Computed values

BeGeAs2 (space group I-42d, No. 122)
functional: r2SCAN
mean phonon frequency (Be): 487 cm-1
mean phonon frequency (Ge): 200 cm-1
mean phonon frequency (As): 184 cm-1

AuInSe2 (space group P42/m)
functional: r2SCAN+rVV10
mean phonon frequency (Au): 72 cm-1
mean phonon frequency (In): 115 cm-1
mean phonon frequency (Se): 152 cm-1

NiIrTeO6 (space group P-31c, No. 163)
functional: r2SCAN+U
mean phonon frequency (Ni): 182 cm-1
mean phonon frequency (Ir): 197 cm-1
mean phonon frequency (Te): 224 cm-1
mean phonon frequency (O): 465 cm-1

wurtzite ZnS
functional: r2SCAN
mean phonon frequency (Zn): 151 cm-1
mean phonon frequency (S): 276 cm-1

Mn2VSe4 (space group C2/m, No. 12)
functional: r2SCAN
mean phonon frequency (Mn): 158 cm-1
mean phonon frequency (V): 176 cm-1
mean phonon frequency (Se): 136 cm-1

Sr3FeN3 (space group P63/m, No. 176)
functional: r2SCAN
mean phonon frequency (Sr): 126 cm-1
mean phonon frequency (Fe): 302 cm-1
mean phonon frequency (N): 405 cm-1

Hg3CdTe4 (space group P-43m, No. 215)
functional: r2SCAN+rVV10
mean phonon frequency (Hg): 58 cm-1
mean phonon frequency (Cd): 94 cm-1
mean phonon frequency (Te): 109 cm-1

Mo2C (space group P-3m1, No. 164)
functional: r2SCAN
mean phonon frequency (Mo): 196 cm-1
mean phonon frequency (C): 587 cm-1

NiGaV3Se8 (space group R3m, No. 160)
functional: r2SCAN
mean phonon frequency (Ni): 165 cm-1
mean phonon frequency (Ga): 174 cm-1
mean phonon frequency (V): 210 cm-1
mean phonon frequency (Se): 152 cm-1

CaCu2Si2 (space group I4/mmm)
functional: r2SCAN
mean phonon frequency (Ca): 192 cm-1
mean phonon frequency (Cu): 146 cm-1
mean phonon frequency (Si): 292 cm-1

SrCaTi2O6 (space group Pmc21, No. 26)
functional: r2SCAN
mean phonon frequency (Sr): 141 cm-1
mean phonon frequency (Ca): 180 cm-1
mean phonon frequency (Ti): 309 cm-1
mean phonon frequency (O): 402 cm-1

Mn3WO6 (space group R3, No. 146)
functional: r2SCAN+U
mean phonon frequency (Mn): 188 cm-1
mean phonon frequency (W): 181 cm-1
mean phonon frequency (O): 423 cm-1